Relaxed structures from a DFT study of these cases:
- bis(ethylcyclopentadienyl)ruthenium adsorbed on a full inhibitor layer of phenylphosphonic acid (bound by PhPO3H2 → PC6H6O3* + ½ H2; 1.9 per nm²) on bare Ru(0001)
- the reaction [C6H5O3P]H* + Ru(EtCp)2 → [C6H5O3P]Ru(EtCp)* + EtCpH (Ru(EtCp)2 = bis(ethylcyclopentadienyl)ruthenium) at a full inhibitor layer of phenylphosphonic acid (bound by PhPO3H2 → PC6H6O3* + ½ H2; 1.9 per nm²) on bare Ru(0001)
- the reaction Ru(EtCp)2 → C14H17Ru* + H* (by C-H scission; Ru(EtCp)2 = bis(ethylcyclopentadienyl)ruthenium) at a full inhibitor layer of phenylphosphonic acid (bound by PhPO3H2 → PC6H6O3* + ½ H2; 1.9 per nm²) on bare Ru(0001)
- bis(ethylcyclopentadienyl)ruthenium adsorbed on a full inhibitor layer of phenylphosphonic acid (bound by PhPO3H2 → PC6H6O3* + ½ H2; 1.9 per nm²), less one molecule per cell, on bare Ru(0001)
- the reaction Ru(EtCp)2 → C14H17Ru* + H* (by C-H scission; Ru(EtCp)2 = bis(ethylcyclopentadienyl)ruthenium) at a full inhibitor layer of phenylphosphonic acid (bound by PhPO3H2 → PC6H6O3* + ½ H2; 1.9 per nm²), less one molecule per cell, on bare Ru(0001)

They can include metastable forms and reference structures, such as a clean host or a free molecule. Learned potentials proposed many of the starting structures, and made any amorphous part.

A slab (C32H36O9P3Ru101), relaxed in r2SCAN+rVV10 with the first 50 atoms held:
181
Lattice="13.485 0 0 -6.7425 11.6784 0 0 0 30" pbc="T T F"
Ru 0 1.557 6
Ru 2.697 1.557 6
Ru 5.394 1.557 6
Ru 8.091 1.557 6
Ru 10.788 1.557 6
Ru -1.349 3.893 6
Ru 1.348 3.893 6
Ru 4.045 3.893 6
Ru 6.742 3.893 6
Ru 9.439 3.893 6
Ru -2.697 6.229 6
Ru 0 6.229 6
Ru 2.697 6.229 6
Ru 5.394 6.229 6
Ru 8.091 6.229 6
Ru -4.046 8.564 6
Ru -1.349 8.564 6
Ru 1.348 8.564 6
Ru 4.045 8.564 6
Ru 6.742 8.564 6
Ru -5.394 10.9 6
Ru -2.697 10.9 6
Ru 0 10.9 6
Ru 2.697 10.9 6
Ru 5.394 10.9 6
Ru 1.348 0.779 8.126
Ru 4.045 0.779 8.126
Ru 6.742 0.779 8.126
Ru 9.439 0.779 8.126
Ru 12.136 0.779 8.126
Ru 0 3.114 8.126
Ru 2.697 3.114 8.126
Ru 5.394 3.114 8.126
Ru 8.091 3.114 8.126
Ru 10.788 3.114 8.126
Ru -1.349 5.45 8.126
Ru 1.348 5.45 8.126
Ru 4.045 5.45 8.126
Ru 6.742 5.45 8.126
Ru 9.439 5.45 8.126
Ru -2.697 7.786 8.126
Ru 0 7.786 8.126
Ru 2.697 7.786 8.126
Ru 5.394 7.786 8.126
Ru 8.091 7.786 8.126
Ru -4.046 10.121 8.126
Ru -1.349 10.121 8.126
Ru 1.348 10.121 8.126
Ru 4.045 10.121 8.126
Ru 6.742 10.121 8.126
Ru -0.002 1.553 10.219
Ru 1.359 3.897 10.244
Ru 6.742 3.88 10.242
Ru 5.391 6.233 10.217
Ru 4.038 8.562 10.246
Ru -2.71 10.905 10.242
Ru 0.006 10.901 10.215
Ru 2.699 10.908 10.247
Ru 5.4 10.893 10.247
Ru 8.095 1.544 10.254
Ru 2.693 1.56 10.263
Ru 5.396 1.551 10.263
Ru 10.787 1.56 10.267
Ru -1.358 3.896 10.257
Ru 4.053 3.894 10.263
Ru 9.437 3.898 10.266
Ru -2.695 6.228 10.271
Ru 0 6.222 10.268
Ru 2.706 6.234 10.257
Ru 8.102 6.236 10.256
Ru -4.038 8.564 10.269
Ru -1.345 8.55 10.255
Ru 1.345 8.559 10.266
Ru 6.75 8.56 10.267
Ru -5.403 10.902 10.256
Ru 1.369 0.772 12.337
Ru 4.051 0.809 12.297
Ru 6.741 0.797 12.34
Ru 9.45 0.754 12.293
Ru 0.005 3.135 12.299
Ru 2.725 3.092 12.296
Ru 5.365 3.102 12.298
Ru 8.109 3.091 12.31
Ru 10.771 3.096 12.291
Ru 4.036 5.437 12.336
Ru 6.763 5.435 12.292
Ru 9.457 5.442 12.322
Ru -1.347 5.463 12.323
Ru 1.363 5.47 12.319
Ru -2.705 7.777 12.325
Ru 0.03 7.778 12.292
Ru 2.714 7.802 12.292
Ru 8.087 7.809 12.294
Ru -4.067 10.116 12.322
Ru -1.364 10.112 12.28
Ru 4.048 10.12 12.273
Ru 6.722 10.125 12.292
Ru 12.108 0.757 12.354
Ru 5.395 7.823 12.354
Ru 1.382 10.1 12.356
C 1.264 2.349 14.35
C 6.687 6.899 14.338
C -1.299 11.611 14.337
C 0.052 0.201 14.44
C -1.217 2.325 14.367
C 0.019 3.082 14.416
O 8.129 3.146 14.439
C 5.453 4.745 14.355
C 6.715 5.448 14.405
C 4.214 6.879 14.444
C -0.018 9.48 14.36
C -1.298 10.165 14.39
C 1.166 11.651 14.438
C 6.66 0.676 14.481
C 1.293 0.919 14.478
C 12.273 0.889 14.493
O -1.28 5.429 14.451
O 1.304 5.445 14.455
C 4.207 5.445 14.479
O 9.391 5.4 14.454
C 5.446 7.622 14.488
O -2.689 7.856 14.459
O -4.001 10.063 14.456
C 1.215 10.212 14.495
H 4.511 0.442 14.604
H 2.179 2.892 14.611
H 11.348 2.856 14.639
H 5.461 3.683 14.622
H 7.618 7.42 14.593
H -0.015 8.42 14.639
H 8.795 0.536 14.734
H 3.293 7.379 14.746
H 6.826 10.83 14.736
H 2.162 0.419 14.881
H 11.421 0.396 14.946
H 6.65 1.678 14.883
P 8.192 4.59 14.901
P 0.013 4.791 14.916
H 3.334 4.948 14.88
H 5.457 8.604 14.947
P -2.757 9.303 14.905
H 2.072 9.729 14.95
H -2.74 5.718 16.371
O 8.18 4.468 16.487
O 0.066 4.83 16.51
H 8.086 8.666 16.46
O -2.694 9.387 16.492
H -0.77 5.118 16.908
H 8.43 5.292 16.954
H -3.153 8.657 16.962
H 6.72 6.504 17.316
C -2.659 5.854 17.446
C 7.975 8.345 17.486
H -1.412 7.704 17.598
C 7.261 7.199 17.943
C -1.977 6.933 18.097
H 9.712 4.115 18.317
C 10.265 5.026 18.475
Ru 9.364 7.025 18.582
C -5.005 9.032 18.631
H -4.428 9.943 18.61
H 6.012 4.746 18.759
H -0.898 9.304 19.281
C 7.321 7.162 19.372
H 7.55 4.363 19.521
C -2.135 6.797 19.511
C 6.554 4.767 19.706
C -2.907 5.614 19.733
C 8.077 8.304 19.788
H -2.463 9.544 20.048
C -1.461 9.142 20.202
C 6.643 6.179 20.272
H 6.035 4.105 20.4
H 5.631 6.549 20.48
C -1.527 7.664 20.566
H 10.289 5.23 20.701
H -0.515 7.294 20.768
H 8.299 8.565 20.812
H -0.976 9.714 20.993
H 7.164 6.166 21.234
H -2.089 7.531 21.495

A slab (C18H18O9P3Ru100), relaxed in r2SCAN+rVV10 with the first 50 atoms held:
148
Lattice="13.485 0 0 -6.7425 11.6784 0 0 0 25" pbc="T T F"
Ru 0 1.557 6
Ru 2.697 1.557 6
Ru 5.394 1.557 6
Ru 8.091 1.557 6
Ru 10.788 1.557 6
Ru -1.349 3.893 6
Ru 1.348 3.893 6
Ru 4.045 3.893 6
Ru 6.742 3.893 6
Ru 9.439 3.893 6
Ru -2.697 6.229 6
Ru 0 6.229 6
Ru 2.697 6.229 6
Ru 5.394 6.229 6
Ru 8.091 6.229 6
Ru -4.046 8.564 6
Ru -1.349 8.564 6
Ru 1.348 8.564 6
Ru 4.045 8.564 6
Ru 6.742 8.564 6
Ru -5.394 10.9 6
Ru -2.697 10.9 6
Ru 0 10.9 6
Ru 2.697 10.9 6
Ru 5.394 10.9 6
Ru 1.348 0.779 8.126
Ru 4.045 0.779 8.126
Ru 6.742 0.779 8.126
Ru 9.439 0.779 8.126
Ru 12.136 0.779 8.126
Ru 0 3.114 8.126
Ru 2.697 3.114 8.126
Ru 5.394 3.114 8.126
Ru 8.091 3.114 8.126
Ru 10.788 3.114 8.126
Ru -1.349 5.45 8.126
Ru 1.348 5.45 8.126
Ru 4.045 5.45 8.126
Ru 6.742 5.45 8.126
Ru 9.439 5.45 8.126
Ru -2.697 7.786 8.126
Ru 0 7.786 8.126
Ru 2.697 7.786 8.126
Ru 5.394 7.786 8.126
Ru 8.091 7.786 8.126
Ru -4.046 10.121 8.126
Ru -1.349 10.121 8.126
Ru 1.348 10.121 8.126
Ru 4.045 10.121 8.126
Ru 6.742 10.121 8.126
Ru -0.002 1.553 10.218
Ru 1.359 3.898 10.246
Ru 6.743 3.88 10.246
Ru 5.391 6.232 10.218
Ru 4.038 8.563 10.246
Ru -2.708 10.905 10.246
Ru 0.005 10.9 10.218
Ru 2.7 10.907 10.246
Ru 5.4 10.893 10.247
Ru 8.096 1.546 10.258
Ru 2.693 1.559 10.263
Ru 5.396 1.552 10.264
Ru 10.787 1.56 10.267
Ru -1.357 3.894 10.253
Ru 4.053 3.895 10.263
Ru 9.434 3.896 10.267
Ru -2.696 6.226 10.259
Ru 0.001 6.222 10.266
Ru 2.704 6.235 10.258
Ru 8.098 6.236 10.255
Ru -4.04 8.567 10.265
Ru -1.343 8.555 10.253
Ru 1.346 8.56 10.266
Ru 6.749 8.56 10.267
Ru -5.403 10.901 10.257
Ru 1.367 0.773 12.334
Ru 4.051 0.809 12.298
Ru 6.742 0.793 12.334
Ru 9.451 0.754 12.293
Ru 0.006 3.136 12.299
Ru 2.726 3.092 12.298
Ru 5.366 3.101 12.3
Ru 8.111 3.09 12.326
Ru 10.771 3.094 12.29
Ru 4.035 5.439 12.333
Ru 6.763 5.434 12.304
Ru 9.456 5.443 12.31
Ru -1.349 5.462 12.306
Ru 1.362 5.473 12.326
Ru -2.707 7.774 12.303
Ru 0.03 7.78 12.291
Ru 2.714 7.802 12.292
Ru 8.085 7.81 12.292
Ru -4.068 10.118 12.325
Ru -1.367 10.11 12.3
Ru 4.048 10.12 12.273
Ru 6.721 10.125 12.291
Ru 12.109 0.757 12.352
Ru 5.395 7.821 12.352
Ru 1.384 10.101 12.356
C 1.245 2.362 14.35
C 5.48 4.75 14.348
C 0.046 0.206 14.442
C -1.235 2.323 14.365
C -0.004 3.088 14.418
O -1.305 5.435 14.409
O 9.416 5.427 14.423
C 6.732 5.472 14.423
C 4.207 6.864 14.441
C 6.681 6.92 14.367
O -2.71 7.822 14.403
C -0.039 9.444 14.37
C -1.317 10.128 14.422
C -1.316 11.572 14.351
C 1.152 11.612 14.44
C 6.648 0.64 14.473
C 1.282 0.93 14.474
C 12.265 0.887 14.492
O 8.132 3.173 14.491
O 1.287 5.447 14.484
C 4.22 5.431 14.472
C 5.429 7.622 14.492
O -4.002 10.061 14.473
C 1.197 10.174 14.495
H 4.496 0.408 14.614
H 11.325 2.846 14.633
H 2.156 2.91 14.612
H 5.498 3.685 14.605
H 7.595 7.461 14.638
H -0.03 8.383 14.643
H 8.784 0.493 14.735
H 3.278 7.351 14.742
H 6.828 10.836 14.741
H 2.154 0.437 14.881
H 11.412 0.387 14.936
H 6.637 1.645 14.869
P 8.227 4.634 14.905
P -0.021 4.803 14.9
H 3.358 4.921 14.878
H 5.421 8.611 14.937
P -2.788 9.251 14.898
H 2.056 9.687 14.943
O 8.347 4.669 16.509
O -0.043 4.884 16.502
O -2.804 9.178 16.498
H -0.95 4.949 16.823
H -2.895 8.262 16.787
H 7.857 3.948 16.918

A slab (C32H36O9P3Ru101), relaxed in r2SCAN+rVV10 with the first 50 atoms held:
181
Lattice="13.485 0 0 -6.7425 11.6784 0 0 0 30" pbc="T T F"
Ru 0 1.557 6
Ru 2.697 1.557 6
Ru 5.394 1.557 6
Ru 8.091 1.557 6
Ru 10.788 1.557 6
Ru -1.349 3.893 6
Ru 1.348 3.893 6
Ru 4.045 3.893 6
Ru 6.742 3.893 6
Ru 9.439 3.893 6
Ru -2.697 6.229 6
Ru 0 6.229 6
Ru 2.697 6.229 6
Ru 5.394 6.229 6
Ru 8.091 6.229 6
Ru -4.046 8.564 6
Ru -1.349 8.564 6
Ru 1.348 8.564 6
Ru 4.045 8.564 6
Ru 6.742 8.564 6
Ru -5.394 10.9 6
Ru -2.697 10.9 6
Ru 0 10.9 6
Ru 2.697 10.9 6
Ru 5.394 10.9 6
Ru 1.348 0.779 8.126
Ru 4.045 0.779 8.126
Ru 6.742 0.779 8.126
Ru 9.439 0.779 8.126
Ru 12.136 0.779 8.126
Ru 0 3.114 8.126
Ru 2.697 3.114 8.126
Ru 5.394 3.114 8.126
Ru 8.091 3.114 8.126
Ru 10.788 3.114 8.126
Ru -1.349 5.45 8.126
Ru 1.348 5.45 8.126
Ru 4.045 5.45 8.126
Ru 6.742 5.45 8.126
Ru 9.439 5.45 8.126
Ru -2.697 7.786 8.126
Ru 0 7.786 8.126
Ru 2.697 7.786 8.126
Ru 5.394 7.786 8.126
Ru 8.091 7.786 8.126
Ru -4.046 10.121 8.126
Ru -1.349 10.121 8.126
Ru 1.348 10.121 8.126
Ru 4.045 10.121 8.126
Ru 6.742 10.121 8.126
Ru 8.092 1.544 10.239
Ru -0.006 1.554 10.231
Ru 2.699 1.564 10.239
Ru 5.385 1.558 10.239
Ru -1.356 3.907 10.246
Ru 1.367 3.903 10.244
Ru 4.044 3.886 10.244
Ru 6.744 3.875 10.24
Ru 5.404 6.226 10.221
Ru 1.354 8.565 10.25
Ru -2.716 10.905 10.248
Ru -0.004 10.896 10.212
Ru 2.723 10.904 10.247
Ru 10.789 1.545 10.26
Ru 9.43 3.898 10.256
Ru -2.695 6.231 10.261
Ru 0.001 6.223 10.257
Ru 2.713 6.236 10.25
Ru 8.103 6.227 10.255
Ru -4.042 8.566 10.264
Ru -1.351 8.56 10.257
Ru 4.038 8.591 10.259
Ru 6.73 8.56 10.266
Ru -5.409 10.897 10.256
Ru 5.378 10.891 10.26
Ru 1.354 0.753 12.324
Ru 4.061 0.815 12.285
Ru 6.739 0.796 12.305
Ru 9.451 0.778 12.292
Ru 2.661 3.078 12.347
Ru 5.367 3.107 12.295
Ru 8.127 3.054 12.289
Ru 10.791 3.118 12.26
Ru -0.025 3.168 12.307
Ru 4.054 5.429 12.309
Ru 9.48 5.421 12.309
Ru -1.335 5.483 12.308
Ru 1.394 5.515 12.3
Ru -2.719 7.776 12.31
Ru 0.017 7.788 12.272
Ru 2.694 7.821 12.281
Ru 5.407 7.77 12.319
Ru 8.083 7.786 12.28
Ru -4.104 10.112 12.314
Ru -1.388 10.118 12.325
Ru 1.359 10.112 12.285
Ru 6.726 10.094 12.287
Ru 12.168 0.796 12.372
Ru 6.809 5.405 12.351
Ru 4.046 10.05 12.73
H 10.787 0.047 13.363
C 7.689 0.048 14.322
C 0.625 0.575 14.443
C 6.439 0.719 14.432
C 12.77 1.141 14.441
C -0.781 2.581 14.392
C 1.742 2.816 14.41
O 8.326 2.947 14.419
C 0.39 3.4 14.425
C 5.625 4.496 14.357
C 4.379 5.214 14.433
O 9.54 5.232 14.423
O -1.18 5.577 14.415
O 1.408 5.862 14.436
C 4.406 6.633 14.382
C 6.879 6.625 14.351
C 5.645 7.355 14.405
O -2.808 7.833 14.42
C -0.2 9.52 14.36
C 1.006 10.292 14.369
C -1.507 11.61 14.35
C 1.789 1.373 14.469
C 6.883 5.199 14.471
O -4.139 10.062 14.465
C -1.476 10.169 14.455
H 4.311 0.421 14.647
H 8.59 0.582 14.611
H 5.613 3.441 14.643
H 7.801 7.154 14.619
H -0.143 8.462 14.641
H -1.727 3.061 14.657
H 3.501 7.141 14.679
H 1.879 9.897 14.832
H -5.948 11.232 14.755
H 2.68 0.902 14.852
H 6.409 1.713 14.852
P 8.389 4.384 14.918
H 3.508 4.743 14.857
P 0.177 5.098 14.889
H 5.681 8.312 14.883
P -2.932 9.259 14.913
C 4.12 9.773 14.903
H 12.013 0.65 15.043
H 2.491 3.334 15.006
H 6.154 10.602 15.343
H 2.371 8.513 15.649
C 5.296 10.073 15.694
C 3.327 8.988 15.836
H 10.014 1.933 15.851
O 8.454 4.325 16.512
O 0.185 5.214 16.49
O -3.006 9.196 16.511
H 7.822 0.613 16.706
C 9.935 1.361 16.765
H 8.676 3.438 16.834
H -0.704 5.096 16.845
H -2.777 8.314 16.825
Ru 3.697 10.904 16.856
H 3.18 6.085 17.005
C 5.256 9.436 16.974
C 4.007 8.759 17.073
C 8.775 0.643 17.206
H 4.829 6.212 17.625
H 0.748 9.56 17.595
C 10.971 1.144 17.726
H 11.973 1.547 17.685
H 6.033 9.466 17.726
C 3.779 6.395 17.864
H -0.354 10.89 17.945
C 3.537 7.874 18.181
H 2.469 8.033 18.355
C 0.309 10.152 18.402
C 2.342 11.654 18.428
C 10.445 0.288 18.745
H 3.502 5.764 18.711
H -0.309 9.498 19.02
H 4.054 8.151 19.105
C 1.401 10.816 19.236
H 4.242 11.609 19.611
H 1.979 10.055 19.77
H 0.937 11.442 20.008

A slab (C32H36O9P3Ru101), relaxed in r2SCAN+rVV10 with the first 50 atoms held:
181
Lattice="13.485 0 0 -6.7425 11.6784 0 0 0 30" pbc="T T F"
Ru 0 1.557 6
Ru 2.697 1.557 6
Ru 5.394 1.557 6
Ru 8.091 1.557 6
Ru 10.788 1.557 6
Ru -1.349 3.893 6
Ru 1.348 3.893 6
Ru 4.045 3.893 6
Ru 6.742 3.893 6
Ru 9.439 3.893 6
Ru -2.697 6.229 6
Ru 0 6.229 6
Ru 2.697 6.229 6
Ru 5.394 6.229 6
Ru 8.091 6.229 6
Ru -4.046 8.564 6
Ru -1.349 8.564 6
Ru 1.348 8.564 6
Ru 4.045 8.564 6
Ru 6.742 8.564 6
Ru -5.394 10.9 6
Ru -2.697 10.9 6
Ru 0 10.9 6
Ru 2.697 10.9 6
Ru 5.394 10.9 6
Ru 1.348 0.779 8.126
Ru 4.045 0.779 8.126
Ru 6.742 0.779 8.126
Ru 9.439 0.779 8.126
Ru 12.136 0.779 8.126
Ru 0 3.114 8.126
Ru 2.697 3.114 8.126
Ru 5.394 3.114 8.126
Ru 8.091 3.114 8.126
Ru 10.788 3.114 8.126
Ru -1.349 5.45 8.126
Ru 1.348 5.45 8.126
Ru 4.045 5.45 8.126
Ru 6.742 5.45 8.126
Ru 9.439 5.45 8.126
Ru -2.697 7.786 8.126
Ru 0 7.786 8.126
Ru 2.697 7.786 8.126
Ru 5.394 7.786 8.126
Ru 8.091 7.786 8.126
Ru -4.046 10.121 8.126
Ru -1.349 10.121 8.126
Ru 1.348 10.121 8.126
Ru 4.045 10.121 8.126
Ru 6.742 10.121 8.126
Ru 8.091 1.543 10.239
Ru -0.006 1.555 10.232
Ru 2.7 1.563 10.239
Ru 5.387 1.557 10.24
Ru -1.357 3.908 10.246
Ru 1.367 3.903 10.244
Ru 4.044 3.887 10.245
Ru 6.744 3.875 10.24
Ru 5.403 6.226 10.22
Ru -2.717 10.905 10.249
Ru -0.004 10.896 10.212
Ru 2.723 10.905 10.247
Ru 10.789 1.545 10.258
Ru 9.429 3.898 10.255
Ru -2.696 6.231 10.261
Ru 0 6.222 10.257
Ru 2.714 6.235 10.25
Ru 8.103 6.227 10.255
Ru -4.042 8.566 10.264
Ru -1.352 8.559 10.257
Ru 1.354 8.565 10.25
Ru 4.039 8.592 10.259
Ru 6.73 8.559 10.265
Ru -5.409 10.898 10.256
Ru 5.376 10.891 10.26
Ru 1.352 0.753 12.324
Ru 4.061 0.815 12.285
Ru 6.738 0.793 12.304
Ru 9.453 0.777 12.291
Ru 2.66 3.08 12.348
Ru 5.367 3.106 12.295
Ru 8.125 3.052 12.288
Ru 10.791 3.118 12.259
Ru -0.029 3.17 12.308
Ru 4.055 5.429 12.307
Ru 9.478 5.419 12.31
Ru -1.336 5.484 12.307
Ru 1.394 5.517 12.299
Ru -2.721 7.775 12.309
Ru 0.016 7.788 12.272
Ru 2.696 7.821 12.281
Ru 5.406 7.77 12.318
Ru 8.081 7.785 12.28
Ru -4.106 10.113 12.315
Ru -1.391 10.116 12.327
Ru 1.359 10.112 12.285
Ru 6.726 10.094 12.285
Ru 12.167 0.796 12.371
Ru 6.808 5.405 12.351
Ru 4.045 10.055 12.724
H 10.792 0.05 13.367
C 7.699 0.027 14.327
C 0.66 0.601 14.446
C 6.453 0.704 14.435
C 12.8 1.159 14.433
C -0.758 2.599 14.393
C 1.764 2.846 14.412
O 8.317 2.943 14.416
C 0.408 3.423 14.425
C 5.617 4.507 14.358
C 4.376 5.235 14.433
O 9.538 5.222 14.425
O -1.178 5.586 14.415
O 1.408 5.891 14.432
C 6.885 6.627 14.351
C 4.413 6.653 14.382
C 5.657 7.365 14.403
O -2.82 7.83 14.419
C -0.201 9.504 14.358
C 1.009 10.271 14.369
C -1.496 11.602 14.356
C 1.817 1.405 14.474
C 6.88 5.201 14.473
O -4.137 10.065 14.465
C -1.474 10.161 14.455
H 8.603 0.556 14.615
H 5.597 3.451 14.64
H 7.812 7.149 14.618
H -0.149 8.446 14.638
H 4.324 0.416 14.651
H -1.706 3.073 14.66
H 3.513 7.168 14.682
H 1.883 9.863 14.819
H -5.908 11.262 14.766
H 2.712 0.939 14.854
H 6.428 1.7 14.851
P 8.382 4.378 14.918
H 3.499 4.772 14.854
P 0.183 5.118 14.888
H 5.7 8.325 14.874
P -2.934 9.257 14.913
C 4.132 9.784 14.897
H 12.044 0.664 15.034
H 2.51 3.367 15.009
H 6.174 10.613 15.271
H 2.397 8.539 15.706
C 5.325 10.093 15.656
H 10.025 1.929 15.785
C 3.359 9.012 15.859
O 8.439 4.315 16.512
O 0.192 5.236 16.489
O -2.998 9.189 16.511
H 7.868 0.612 16.727
C 9.976 1.381 16.716
H 8.703 3.438 16.831
H -0.698 5.13 16.843
H -2.866 8.282 16.812
Ru 3.755 10.937 16.843
C 5.317 9.472 16.945
H 3.249 6.123 17.055
C 4.07 8.797 17.082
C 8.833 0.665 17.204
H 12.037 1.601 17.576
H 4.913 6.26 17.633
C 11.039 1.195 17.656
H 6.113 9.512 17.676
H 0.823 9.597 17.688
C 3.868 6.441 17.897
H -0.276 10.923 18.061
C 3.63 7.921 18.209
C 9.179 0.028 18.433
H 2.567 8.08 18.41
C 0.409 10.197 18.503
C 10.545 0.359 18.708
H 3.616 5.815 18.755
H 4.17 8.207 19.117
H -0.18 9.546 19.151
C 1.525 10.881 19.287
H 11.111 0.023 19.565
H 2.123 10.134 19.817
H 1.084 11.522 20.061

A slab (C32H36O9P3Ru101), relaxed in r2SCAN+rVV10 with the first 50 atoms held:
181
Lattice="13.485 0 0 -6.7425 11.6784 0 0 0 30" pbc="T T F"
Ru 0 1.557 6
Ru 2.697 1.557 6
Ru 5.394 1.557 6
Ru 8.091 1.557 6
Ru 10.788 1.557 6
Ru -1.349 3.893 6
Ru 1.348 3.893 6
Ru 4.045 3.893 6
Ru 6.742 3.893 6
Ru 9.439 3.893 6
Ru -2.697 6.229 6
Ru 0 6.229 6
Ru 2.697 6.229 6
Ru 5.394 6.229 6
Ru 8.091 6.229 6
Ru -4.046 8.564 6
Ru -1.349 8.564 6
Ru 1.348 8.564 6
Ru 4.045 8.564 6
Ru 6.742 8.564 6
Ru -5.394 10.9 6
Ru -2.697 10.9 6
Ru 0 10.9 6
Ru 2.697 10.9 6
Ru 5.394 10.9 6
Ru 1.348 0.779 8.126
Ru 4.045 0.779 8.126
Ru 6.742 0.779 8.126
Ru 9.439 0.779 8.126
Ru 12.136 0.779 8.126
Ru 0 3.114 8.126
Ru 2.697 3.114 8.126
Ru 5.394 3.114 8.126
Ru 8.091 3.114 8.126
Ru 10.788 3.114 8.126
Ru -1.349 5.45 8.126
Ru 1.348 5.45 8.126
Ru 4.045 5.45 8.126
Ru 6.742 5.45 8.126
Ru 9.439 5.45 8.126
Ru -2.697 7.786 8.126
Ru 0 7.786 8.126
Ru 2.697 7.786 8.126
Ru 5.394 7.786 8.126
Ru 8.091 7.786 8.126
Ru -4.046 10.121 8.126
Ru -1.349 10.121 8.126
Ru 1.348 10.121 8.126
Ru 4.045 10.121 8.126
Ru 6.742 10.121 8.126
Ru -0.001 1.552 10.219
Ru 1.358 3.897 10.244
Ru 6.744 3.878 10.244
Ru 5.391 6.233 10.214
Ru 4.038 8.562 10.244
Ru -2.71 10.904 10.247
Ru 0.005 10.9 10.218
Ru 2.7 10.908 10.246
Ru 5.401 10.892 10.246
Ru 5.396 1.55 10.265
Ru 8.096 1.545 10.259
Ru 2.692 1.558 10.264
Ru 10.788 1.56 10.27
Ru -1.358 3.895 10.257
Ru 4.054 3.891 10.26
Ru 9.435 3.895 10.27
Ru -2.696 6.224 10.264
Ru -0.001 6.221 10.263
Ru 2.705 6.234 10.252
Ru 8.101 6.236 10.254
Ru -4.04 8.567 10.268
Ru -1.344 8.554 10.252
Ru 1.346 8.56 10.265
Ru 6.75 8.56 10.266
Ru -5.402 10.901 10.261
Ru 1.368 0.774 12.339
Ru 4.05 0.808 12.299
Ru 6.741 0.792 12.337
Ru 9.453 0.755 12.295
Ru 0.005 3.137 12.303
Ru 2.724 3.092 12.297
Ru 5.364 3.098 12.299
Ru 8.104 3.091 12.328
Ru 10.771 3.095 12.295
Ru 4.036 5.434 12.323
Ru 6.759 5.437 12.284
Ru 9.454 5.441 12.319
Ru -1.344 5.461 12.321
Ru 1.358 5.474 12.313
Ru -2.706 7.772 12.304
Ru 0.029 7.779 12.288
Ru 2.72 7.803 12.289
Ru 8.085 7.81 12.292
Ru -4.071 10.116 12.337
Ru -1.37 10.111 12.294
Ru 4.047 10.124 12.273
Ru 6.721 10.124 12.291
Ru 12.112 0.755 12.354
Ru 5.396 7.825 12.361
Ru 1.386 10.101 12.356
C 5.431 4.779 14.341
C -0.031 9.429 14.337
C -1.211 2.359 14.354
C 1.263 2.37 14.363
C 0.026 3.113 14.418
O -1.268 5.448 14.413
O 9.377 5.413 14.449
O 1.285 5.497 14.419
C 6.693 5.485 14.398
C 4.197 6.918 14.409
C 6.666 6.936 14.37
O -2.694 7.81 14.408
C -1.312 10.113 14.408
C -1.31 11.558 14.351
C 1.157 11.597 14.45
C 0.042 0.228 14.456
C 6.653 0.626 14.479
C 1.286 0.939 14.485
C 12.269 0.922 14.492
O 8.078 3.176 14.487
C 4.185 5.481 14.454
C 5.429 7.656 14.5
O -4.001 10.048 14.523
C 1.205 10.159 14.491
H 4.501 0.391 14.617
H 2.182 2.91 14.62
H 11.352 2.897 14.61
H 5.438 3.717 14.61
H 7.59 7.46 14.643
H -0.031 8.36 14.59
H 8.787 0.477 14.75
H 3.273 7.427 14.69
H 3.306 4.987 14.844
H 6.813 10.858 14.755
H 2.155 0.435 14.886
H 11.409 0.438 14.94
H 6.643 1.627 14.886
P 8.163 4.631 14.905
H 5.43 8.645 14.943
P -2.78 9.238 14.903
H 2.063 9.67 14.941
P 0.012 4.823 14.964
H 1.504 7.249 15.996
H -2.872 6.171 16.314
O 8.158 4.619 16.511
O 0.061 4.787 16.493
O -2.785 9.145 16.511
H -1.897 3.769 16.823
H -2.227 8.397 16.778
H 8.743 5.303 16.863
H 2.568 4.908 17.03
C 1.267 7.384 17.043
H -0.135 9.114 17.046
H 4.32 6.745 17.099
C -2.532 5.807 17.281
C -2.369 4.337 17.62
C 0.37 8.325 17.584
H 4.936 5.218 17.725
H -0.589 2.032 17.83
H 10.162 3.845 17.864
C 2.787 5.456 17.95
C 4.212 6.016 17.904
Ru -0.425 6.244 17.939
H 0.808 3.042 18.149
C 1.769 6.534 18.105
C -2.49 6.549 18.487
C 0.016 2.467 18.628
H -2.852 7.554 18.654
C -1.492 4.498 18.845
H 2.688 4.746 18.776
H 4.471 6.51 18.843
C 0.254 8.042 18.983
H 0.461 1.647 19.195
C 1.145 6.965 19.301
C -0.826 3.354 19.541
C -1.835 5.727 19.464
H -0.362 8.584 19.685
H 11.876 2.742 20.013
H 1.301 6.534 20.279
H -0.21 3.743 20.358
H -1.615 6.013 20.484
